Ba₃Ca₇ (C2/m, No. 12) / r²SCAN / single-crystal elastic constant C44 13.1 GPa / single-crystal elastic constant C55 12.7 GPa / single-crystal elastic constant C66 15.1 GPa / single-crystal elastic constant C15 -4.0 GPa / single-crystal elastic constant C25 1.2 GPa / single-crystal elastic constant C35 3.1 GPa